DFT results

1. amorphous mixed oxide of indium, gallium and zinc in the atomic proportions 3:1:1, In atom (bonded to 6 O; 3.71 Å from the defect) (the higher in coupling of 2 such) at an O vacancy holding one H (charge -1; as H on metal; the missing O was bonded to 2 In, 1 Ga and 1 Zn; nearest metals Zn at 2.0 Å, Ga at 2.1 Å, In at 2.3 Å, In at 2.5 Å and In at 3.2 Å): HSE06 on r²SCAN geometries (remark: such values missed their lab check, which had only other elements; a learned potential made the glass; it may ionize in a larger cell; metals trap two of the electrons, and in HSE06 such forms are almost never as stable as charge +1) ¹¹⁵In NQCC (C_Q) 223 MHz
2. GaN:Zr (P6_3mc, N_Zr = 6.1×10²⁰ cm⁻³, substitutional on 1.39% of the Ga sublattice), neutral dopants in a periodic supercell, undoped r2SCAN lattice parameters, without SOC: TASK on r²SCAN geometries (remark: not checked against measurements) Fermi level relative to the conduction band minimum of the undoped host at the same electron concentration with a jellium background 0.947 eV
3. surface reaction Si<sub>2</sub>H<sub>6</sub>(ad) → SiH<sub>3</sub>SiH<sub>2</sub>(ad) + H(ad) on the Si termination of C54-TiSi<sub>2</sub>(111) in the presence of 15.4 preadsorbed F atoms per nm², periodic surface cell of 1.36 square nanometres: optB88-vdW//rev-vdW-DF2 (remark: the same calculation in rev-vdW-DF2 missed its lab check on clean surfaces' barriers; the surface itself rearranges; the layer rearranges into a lower form than its reference; it may split as it lands; the layer has a lower arrangement that the search missed; counts from the reactant's rearranged layer; the top may be too high, as its layer is in a higher form than the reactant's; may include a further rebuilding of the surface) barrier height from the adsorbed reactant to the transition state 1.64 eV
4. trisilylamine adsorbed on bare bixbyite Y2O3(111), coverage 0.52 per nm², intact: ωB97M-V//r²SCAN+rVV10 (remark: not checked against measurements; at best metastable, as a reacted form is lower in r2SCAN+rVV10) E<sub>ads</sub> (negative for stable adsorption) -2.09 eV
5. α-cristobalite SiO2(101) with 4.9 single silanols per nm², band of the rock of CH3 bonded to N (mixed with the antisymmetric N-C stretch of CH3 bonded to N; the 4th highest in wavenumber of 4 such; one mode per cell) at the reacting site after the step O-SiMe3* + SiH(NMe2)3 → O-SiH(NMe2)2* + SiMe3(NMe2) (earlier: SiMe3(NMe2) binds at O-H and loses NMe2 as HNMe2), 1.6 nm² cell: PBEsol (remark: such values missed their lab check in r2SCAN+rVV10; the product may have lower forms) harmonic normal-mode frequency 1033 cm⁻¹
6. hydroxyl-terminated wurtzite ZnO(0001) with bridging OH at a surface density of 5.6 nm⁻², N atom (in C8H21N2Sn; bonded to 2 C and Sn, and to Zn of the surface; one of 2 alike) of the adsorbed product of the step O-H* + Sn(tBu)(NMe2)3 → O-Sn(tBu)(NMe2)2* + HNMe2, adsorption density 0.92 nm⁻²: HSE06 ΔSCF on r²SCAN+rVV10 geometries (remark: its lab check passed, but had no case like this; the slab has an unscreened polarization field; the slab's own field lowers the top's lines by roughly 0.2 eV against the substrate's; the product may have lower forms) N 1s BE (vs. E<sub>vac</sub> of the adsorbate-free surface, one-point calibration to experiment) 401.49 eV
7. theta-Al<sub>2</sub>O<sub>3</sub>, interstitial manganese (Mn<sub>i</sub>) diffusion, path: the lowest for long-range travel along one line, charge +2: HSE06 (remark: the supercell may bias an open shell's anisotropy; not checked against measurements) lowest principal component of the activation elastic dipole tensor, transition state minus the orientation average of the ground state (positive if the crystal expands) -6.1 eV, intermediate principal value of the saddle-point elastic dipole tensor relative to the orientation-averaged ground state (positive = expansive) 1.8 eV, max. principal value of the migration dipole tensor, transition state minus orientational average of the ground state (> 0 for expansion) 7.5 eV
8. c-BN, interstitial manganese (Mn<sub>i</sub>) diffusion, path: the lowest for long-range travel, charge +2: PBEsol (remark: a change of spin could lower the barrier; a rival form or path lies close; not checked against measurements) lowest principal component of the activation elastic dipole tensor, transition state minus the orientation average of the ground state (positive if the crystal expands) -17.2 eV, intermediate principal value of the saddle-point elastic dipole tensor relative to the orientation-averaged ground state (positive = expansive) 9.1 eV, max. principal value of the migration dipole tensor, transition state minus orientational average of the ground state (> 0 for expansion) 17.6 eV